Compound; Symmetry; System; Functional; Result
tetragonal Ta2Mo5; I4/mmm, No. 139; -; PBEsol; lowest optical phonon frequency at Γ (imaginary shown as negative) 76.64 cm⁻¹
cubic HfCu3; Pm-3m, No. 221; in the VCu3 lattice; PBEsol; lowest optical phonon frequency at Γ (imaginary shown as negative) 104.4 cm⁻¹
HfInSe; P4/nmm; -; PBEsol; "lowest optical phonon frequency at Γ (imaginary shown as negative) 49.52 cm⁻¹; phonon-limited basal-plane resistivity at 300 K 15.13 μΩ cm; phonon-induced electrical resistivity in the c direction at 300 K 126.6 μΩ cm; λ_ep 0.406; electron mean free path (EMFP) at 300 K 8.654 nm"
orthorhombic AlBNP; Pmc21, No. 26; (100)-plane biaxial strain: -1.5%; r2SCAN; "lowest optical phonon frequency at Γ (imaginary shown as negative) 169.8 cm⁻¹; isotropic average of the lattice thermal conductivity tensor at 300 K 68.25 W/mK; isotropic average of the lattice thermal conductivity tensor at 300 K in the absence of isotopic disorder 69.04 W/mK"
TlGa2Al3As6; P3m1; -; r2SCAN; lowest optical phonon frequency at Γ (imaginary shown as negative) 28.56 cm⁻¹
alpha-GeTe; R3m; +1% uniaxial strain along [1-100]; MACE-MPA-0 (machine-learned potential); lowest optical phonon frequency at Γ (imaginary shown as negative) 101.6 cm⁻¹
monoclinic PNO2F6; C2/m, No. 12; at 3 GPa; HSE06+D3; lowest optical phonon frequency at Γ (imaginary shown as negative) 54.48 cm⁻¹
cubic Co3NiFe4; Im-3m, No. 229; -; HSEsol; lowest optical phonon frequency at Γ (imaginary shown as negative) 175.5 cm⁻¹
hexagonal LiCuS; P-6m2, No. 187; -; SG4; lowest optical phonon frequency at Γ (imaginary shown as negative) 129.8 cm⁻¹
Ag2HgSnS4; I-42m; +1% uniaxial strain along [001]; PBEsol; lowest optical phonon frequency at Γ (imaginary shown as negative) 27.70 cm⁻¹
tetragonal Ta4Nb4NiPd3; I4mm, No. 107; at 1.5 GPa; PET-OMAD-S (machine-learned potential); lowest optical phonon frequency at Γ (imaginary shown as negative) 49.18 cm⁻¹
ScRhSe; F-43m; -; LDA; lowest optical phonon frequency at Γ (imaginary shown as negative) 172.7 cm⁻¹